Task: estimate the r²SCAN+rVV10 result for a slab model of the monoclinic HfO2 (111) surface (P21/c, free-standing, 6 cation layers) (bare, doped with 2 Gd for Hf and 1 O vacancy per 49 Å² cell, dopants in the outermost cation layer) (remark: not checked against measurements).
Answer: energy to dissolve cubic bixbyite Gd2O3 in the host and precipitate monoclinic HfO2 -0.436 eV per Gd and change in vacuum-level discontinuity on dopant incorporation (surface near the dopants minus remote surface) -0.32 eV